HSE run on C dangling bond (backed by three Si) with added NH2 near the interface of SiO2 on the polar faces of 4H-SiC, 0.9 Å from the SiO₂/4H-SiC(0001̄) C-face interface (interface 2), on the 4H-SiC side (remark: one site in one model; the site was built around H, so may be tight; a lower structure may be missing; not checked against measurements) finished: Eb (positive if bound) relative to an isolated NH₂ radical at fixed charge +1 = 3.56 eV, Eb (positive if bound) relative to an isolated NH₂ radical at fixed charge 0 = 2.80 eV, binding energy (positive if bound) relative to a free NH2 radical (Fermi level at the VBM of 4H-SiC) = 3.42 eV, binding energy (positive if bound) relative to a free NH2 radical (Fermi level at mid-gap of 4H-SiC) = 2.80 eV, binding energy (positive if bound) relative to a free NH2 radical (Fermi level at the CBM of 4H-SiC) = 1.51 eV
r²SCAN run on Si dangling bond (backed by two N and one O) with added NH2 near the interface of Si4O5N2 on Si(001), distance from interface 1 into the amorphous Si₄O₅N₂: 1.9 Å (remark: one site in one model; the site was built around H, so may be tight; a lower structure may be missing; not checked against measurements) finished: Eb (positive if bound) relative to an isolated NH₂ radical at fixed charge 0 = 4.60 eV, binding energy (positive if bound) relative to a free NH2 radical (Fermi level at the VBM of Si) = 3.91 eV, binding energy (positive if bound) relative to a free NH2 radical (Fermi level at mid-gap of Si) = 4.29 eV, binding energy (positive if bound) relative to a free NH2 radical (Fermi level at the CBM of Si) = 4.60 eV